Simulation summary

Crystal & System & Functional & Remark & Electric quadrupole coupling constant C_Q of the O-17 nucleus [MHz] \\
\hline
low-density a-InGaZnO$_4$ (ρ = 5.24 g/cm³) & O atom (bonded to 1 In, 1 Ga and 1 Zn; 3.53 Å from the defect) at an O vacancy holding two H (charge +2; as one H on metal and a hydroxyl; the missing O was bonded to 2 Ga and 2 Zn; nearest metals Ga at 1.8 Å, Ga at 1.9 Å, Zn at 2.6 Å, Zn at 3.4 Å and Zn at 3.6 Å) & LAK on r2SCAN geometries & such values missed their lab check; a learned potential made the glass; includes a lasting rearrangement of the glass & 3.97 \\